DFT results

Ir atom inserted into amorphous La2Hf2O7, q = +1 e, averaged over the simulation cells | r2SCAN (remark: a learned potential made the glass) | Q_Bader(Ir) at the saddle point of the migration path 0.40 e | total magnetisation at the diffusion saddle point 0.0 Bohr magnetons | shortest interatomic distance to Ir at the migration transition state 1.99 Å | strain energy of the amorphous host at the migration saddle point 2.54 eV
extra Ir atom in phosphosilicate glass with one P to eight Si, total cell charge +2, mean over cells of the lowest-energy site | r2SCAN (remark: the glass is a bond-switching model) | Q_B(Ir) 1.11 e | total magnetic moment 1 Bohr magnetons
Ir atom inserted into amorphous GeSe, total cell charge +1, mean over cells of the lowest-energy site | r2SCAN (remark: a learned potential made the glass) | Q_B(Ir) -0.41 e | total magnetic moment 0.0 Bohr magnetons
titanium monocarbide (space group Fm-3m, no. 225), Ir diffusion via vacancies, substitutional on the Ti site, paired with V_Ti | r2SCAN | QTAIM (Bader) net atomic charge of Ir at the saddle point 0.63 e | μ(Ir) at the transition state 0 Bohr magnetons | relaxation volume ΔV_rel at the transition state 8.7 Å3 | nearest iridium-carbon distance at the transition state 1.87 Å
bare Ir(111), surface Ir atom (bonded to 9 Ir, and to Ti of the adsorbate; level with the adsorbate-free surface's top heavy atom) beside intact adsorbed Ti(OMe)4, coverage 0.98 per nm² | r2SCAN on r2SCAN+rVV10 geometries | ground-state Bader charge of Ir -0.37 e | Bader atomic charge q(Ir) in the core-hole final state, hole charge counted -0.49 e
zirconium monocarbide (space group Fm-3m, no. 225), Ir diffusion via vacancies, substitutional on the Zr site, paired with V_Zr | r2SCAN | QTAIM (Bader) net atomic charge of Ir at the saddle point 0.03 e | μ(Ir) at the transition state 0 Bohr magnetons | relaxation volume ΔV_rel at the transition state 8.1 Å3 | nearest iridium-carbon distance at the transition state 2.00 Å
vanadium mononitride (space group P-6m2, no. 187), Ir diffusion via vacancies, on the V sublattice, in a pair with one V vacancy | r2SCAN | net atomic charge of Ir from Bader analysis, lowest-energy state 0.73 e | magnetic moment of Ir in the lowest-energy state 0.03 Bohr magnetons | ΔV_rel (ground state) 1.4 Å3 | minimum Ir-N distance in the ground state 2.04 Å
an extra Ir atom in amorphous Nb2O5, charge +1, mean over cells | r2SCAN (remark: a learned potential made the glass) | Q_Bader(Ir) at the saddle point of the migration path 0.76 e | total magnetisation at the diffusion saddle point 0.0 Bohr magnetons | shortest interatomic distance to Ir at the migration transition state 1.96 Å | strain energy of the amorphous host at the migration saddle point 2.10 eV
tantalum disilicide (space group P6222, no. 180), Ir_i | r2SCAN | net Bader charge of iridium -3.24 e | Ir site moment, m(Ir) 0 Bohr magnetons | defect relaxation volume 23.2 Å3 | d_min(Ir-Si) 2.22 Å | d_min(Ir-Ta) 2.75 Å